Simulation summary

We ran r2SCAN+rVV10 on the reaction La(OH)2* + Cl* + H2O(g) → La(OH)3* + HCl(g) at a top La atom (originally bonded to 8 Cl) on LaCl3(10-10) slab (1.96 nm² supercell) (remark: not checked against measurements) and found that its reaction energy of the ligand's uptake is 0.60 eV.